compound  system  functional  remark  (+1/0) charge transition level above the VBM of amorphous InGaZnO4 [eV]
interstitial O atom in the vicinity of the a-SiO2/a-InGaZnO4 interface  depth of 3.7 Å in amorphous InGaZnO4 from interface 1, 1 O neighbor(s) in charge state +2, 2 Ga and 1 In neighbor(s) in charge state -2  r²SCAN  one site in one model; a metastable level in HSE06; the glass itself may hold the carrier; includes a wider rearrangement of the stack; the defect moves or rebonds away from this site; its depth differs with its charge; the same calculation in HSE06 missed its lab check  0.26